Computed values

Q: What does r2SCAN give for cubic antiperovskite K3OBr?
A: The density is 2.53 g/cm³, the energy above competing phases is 2 meV/atom and the cohesive energy is 2.85 eV/atom.

Task: estimate the r2SCAN result for a (10-10)-oriented surface of intermetallic Nb2FeCo3 (P6_3/mmc, hexagonal).
Answer: surface energy 2.8 J/m²

Task: estimate the r2SCAN+rVV10 result for intermetallic LiRhAl2 (Fm-3m, cubic).
Answer: formation energy -0.7 eV per atom

Task: estimate the r2SCAN result for a (0001)-oriented surface of InGeSe3 (R-3, rhombohedral).
Answer: ionization energy 6.2 eV

Q: What does r2SCAN+rVV10 give for a neutral Ga vacancy in KGaTe2 (I4/mcm)?
A: The change of the net moment by a vacancy is 1 μB.

Task: estimate the r2SCAN result for pyrochlore Lu2Mn2O7.
Answer: shear modulus 126 GPa and Young's modulus 318 GPa

Q: What does r2SCAN give for a (001)-oriented surface of tantalum niobium carbide (Ta2Nb3C4) (C2/m, monoclinic)?
A: The work function is 3.6 eV.

Q: What does r2SCAN give for the (001) surface of ScMg5Pd6 (P2/m)?
A: The adsorption energy of whole H2S in r2SCAN is -0.37 eV.